adsorbate-free Pd (111) facet, surface Pd atom (bonded to 2 H and 9 Pd, and to Si of the adsorbate; 0.2 Å above the adsorbate-free surface's top heavy atom) beside reacted SiH4 (split into SiH (on Pd) and 3 × H (on Pd)), surface coverage 0.95 nm⁻²
functional: PBEsol ΔSCF on r2SCAN+rVV10 geometries
remark: its lab check passed, but had no case like this; other products may be lower
Pd 3d5/2 core-level binding energy relative to EF (calibrated against one experimental peak): 336.05 eV
Pd 3d5/2 relative binding energy (substrate line set to zero): 0.96 eV

conversion of [CeF₃(H₂O)₄] to [CeF₃(OH)(H₂O)₂]⁻ in water by H⁺ dissociation coupled with H₂O elimination
functional: r2SCAN-D4/SMD//B3LYP-D4 with no outer waters and a literature proton hydration energy
remark: the same calculation in ωB97M-V/SMD missed its lab check; the method's mean absolute error on like measurements is 4.0 log units; Ce's f orbital was held fixed, which can move it by several kJ/mol
ionisation constant pKa at 25 °C: 14.2

AlSb, substitutional Mn on the Al site, defect charge -1, spin moment 5 μB, concentration 1·10²⁰ cm⁻³, neglecting scattering by free electrons and holes
functional: PBEsol (partly with r2SCAN force constants) + T-matrix and Boltzmann transport
remark: the same calculation in r2SCAN missed its lab check on dopants that give free carriers; the defect's scattering is probably a little low; leaves out scattering by the defect's spin or reorientation
average phonon-defect scattering rate at 0.5 THz due to force-constant changes only: 0.067 ns⁻¹
average phonon-defect scattering rate at 1 THz due to force-constant changes only: 1.9 ns⁻¹
average phonon-defect scattering rate at 1.5 THz due to force-constant changes only: 44 ns⁻¹
average phonon-defect scattering rate at 2 THz due to force-constant changes only: 42 ns⁻¹
average phonon-defect scattering rate at 3 THz due to force-constant changes only: 11 ns⁻¹

Ga₂O₃ in the amorphous phase, Ga atom (bonded to 5 O; 3.24 Å from the defect) at an O vacancy holding two H (charge +2; as one H on metal and a hydroxyl; the missing O was bonded to 3 Ga; nearest metals Ga at 1.8 Å, Ga at 1.9 Å, Ga at 2.3 Å, Ga at 3.0 Å and Ga at 3.7 Å)
functional: DFT (r2SCAN)
remark: not checked against measurements; a learned potential made the glass; without the cell's charged background, about 0.2 eV higher per unit of positive charge; with the core hole its sign may differ
Ga 1s XPS binding energy shift (initial-state approximation) referenced to the mean of all Ga sites in the defect-free film: 0.36 eV
ΔEB(Ga 1s, initial state) with respect to the same site in the defect-free cell: -0.01 eV

α-cristobalite SiO₂(101) with 4.9 NH₂ per nm², etch step (*O)3SiF + HF(g) + NH3(g) → (*O)2SiF2 + *OH + NH3(g) (HF breaking the Si-O back bond, with NH3 as the proton's relay), supercell cross-section 1.63 nm²
functional: RPBE//r2SCAN+rVV10
remark: r2SCAN+rVV10 missed its lab check on barriers; the surface is metastable, as it has a lower form
Ea (from the adsorbed state): 1.19 eV
transition state energy ETS referenced to the free reactants: 0.62 eV
activation barrier in the backward direction from an intermediate: 0.10 eV

amorphous Ga-Zn-O with Ga:Zn = 2:1, O atom (bonded to 1 Ga and 3 Zn; 3.07 Å from the defect) at an O vacancy holding two H (charge +2; as one H on metal and a hydroxyl; the missing O was bonded to 2 Ga and 2 Zn; nearest metals Ga at 1.7 Å, Ga at 2.3 Å, Zn at 2.4 Å, Zn at 2.5 Å and Ga at 3.5 Å)
functional: DFT (r2SCAN)
remark: not checked against measurements; a learned potential made the glass; without the cell's charged background, about 0.2 eV higher per unit of positive charge; with the core hole its sign may differ
O 1s XPS binding energy shift (initial-state approximation) referenced to the mean of all O sites in the defect-free film: 0.28 eV
ΔEB(O 1s, initial state) with respect to the same site in the defect-free cell: 0.15 eV

Ni(111) (clean surface), ordered monolayer of the thiol C8H18S (R-SH → RS* + ½ H2, R = octyl), coverage 5.5 molecules nm⁻², 2 per surface cell
functional: optB88-vdW on rev-vdW-DF2 geometries
remark: this kind of calculation missed its lab check; such changes were mostly too negative; noisy by about 0.05 eV
overlayer-induced change in work function ΔW: -1.77 eV

NiSi₂ [Fm3̄m, cubic], substitutional Au on the Si site
functional: RPBE on r2SCAN geometries
remark: not checked against measurements
solution energy of Au relative to bulk Au and bulk Si: 0.20 eV